Formula  Symmetry  Method  Remark  Mixing energy relative to TaGa and VGa in the Cmcm structure [meV atom⁻¹]
monoclinic Ta3VGa4  Cm  HSE  doubtful: the cell and its end members may not have kept one structure  42.32